Simulation summary

## fluorinated (-111) facet of m-ZrO2 carrying 18.0 F per square nanometre, reaction Zr(NH2)* + 3 F* → Zr vacancy + ZrF3(NH2)(g) at a top Zr atom (originally bonded to 6 F; already out on the surface, 6.4 Å from its lattice site), restructured surface, 1.33 nm² supercell
ωB97M-V//r2SCAN+rVV10 results
remark: not checked against measurements; includes a rearrangement of the surface; the surface has many rebuilt forms, and lower ones may exist; the surface is metastable, as it has a lower form
desorption energy (E_des) of the etch product: 3.00 eV